Computed values

- w-aluminum nitride, lithium replacing aluminum adjacent to scandium replacing aluminum (LiAl–ScAl), charge +1, spin 3/2, about Cs symmetry, nucleus: N with 3 Al at 1.89 to 1.92 Å and 1 Li at 2.07 Å, 3.53 Å from the atom with the most spin, mean of 2 alike: hybrid DFT (HSE06) Np↑ − Np↓ in the atom's PAW sphere 0.479 electrons
- c-boron nitride, boron-on-nitrogen antisite (BN), charge -1, spin 1/2, about C3v symmetry, nucleus: N with 4 B at 1.55 to 1.57 Å, 2.64 Å from the atom with the most spin, mean of 3 alike: hybrid DFT (HSE06) Np↑ − Np↓ in the atom's PAW sphere 0.016 electrons
- α-alumina, rhodium replacing aluminum (RhAl), charge -3, spin 1/2, about C1 symmetry, nucleus: O with 3 Al at 1.78 to 1.88 Å, 2.56 Å from the atom with the most spin: hybrid DFT (HSE06) (remark: this charge is never the stable one) Np↑ − Np↓ in the atom's PAW sphere 0.013 electrons
- monoclinic HfO2 (P21/c), Lu on Hf's site next to Zr on Hf's site, charge 0, spin 1/2, about C1 symmetry, nucleus: O with 2 Hf at 2.00 to 2.09 Å and 1 Lu at 2.14 Å, 2.86 Å from the atom with the most spin: hybrid DFT (HSE06) Np↑ − Np↓ in the atom's PAW sphere 0.021 electrons
- HfSiO4 (I41/amd), vanadium (V, which isn't a vacancy) on Hf's site, charge -1, spin 1, about Cs symmetry, nucleus: O with 1 Si at 1.62 Å, 1 V at 2.01 Å and 1 Hf at 2.20 Å, 2.01 Å from the atom with the most spin: hybrid DFT (HSE06) Np↑ − Np↓ in the atom's PAW sphere 0.004 electrons
- rutile titanium dioxide, ruthenium replacing titanium (RuTi), charge 0, spin 1, about D2h symmetry, nucleus: O with 2 Ti at 1.91 to 1.97 Å and 1 Ru at 2.00 Å, 2.0 Å from the atom with the most spin, mean of 4 alike: hybrid DFT (HSE06) Np↑ − Np↓ in the atom's PAW sphere 0.031 electrons
- monoclinic gallium oxide, lithium replacing gallium adjacent to nitrogen replacing oxygen (LiGa–NO), charge +1, spin 1, on the Ga site with 4 O at a mean 1.84 Å and the O site with 3 Ga at a mean 1.91 Å, about C1 symmetry, nucleus: O with 1 N at 1.27 Å, 1 Li at 1.92 Å and 1 Ga at 1.99 Å, 1.27 Å from the atom with the most spin: hybrid DFT (HSE06) Np↑ − Np↓ in the atom's PAW sphere 0.302 electrons
- monoclinic zirconia (#14), palladium replacing zirconium (PdZr), charge -3, spin 1/2, about C1 symmetry, nucleus: O with 3 Zr at 2.06 to 2.20 Å and 1 Pd at 2.12 Å, 2.12 Å from the atom with the most spin: hybrid DFT (HSE06) Np↑ − Np↓ in the atom's PAW sphere 0.024 electrons
- cubic yttrium oxide, aluminum replacing yttrium adjacent to aluminum replacing yttrium (AlY–AlY), charge +1, spin 1/2, on the Y site with 6 O at a mean 2.28 Å and the Y site with 6 O at a mean 2.28 Å, about C1 symmetry, nucleus: O with 1 Al at 1.97 Å and 2 Y at 2.50 to 2.52 Å, with the most spin: hybrid DFT (HSE06) (remark: a lower, rearranged state exists) Np↑ − Np↓ in the atom's PAW sphere 0.671 electrons
- low quartz (silica), hafnium replacing silicon adjacent to sulfur replacing oxygen (HfSi–SO), charge +1, spin 1/2, about C1 symmetry, nucleus: O with 1 Si at 1.61 Å and 1 Hf at 1.93 Å, 2.81 Å from the atom with the most spin: hybrid DFT (HSE06) Np↑ − Np↓ in the atom's PAW sphere 0.026 electrons
- tetragonal SrTiO3 (I4/mcm), Pd on Ti's site, charge -2, spin 1, about Ci symmetry, nucleus: O with 1 Ti at 1.80 Å, 1 Pd at 2.12 Å and 4 Sr at 2.64 to 2.89 Å, 2.12 Å from the atom with the most spin, mean of 6 alike: hybrid DFT (HSE06) (remark: some of the distortion may be the host's own) Np↑ − Np↓ in the atom's PAW sphere 0.063 electrons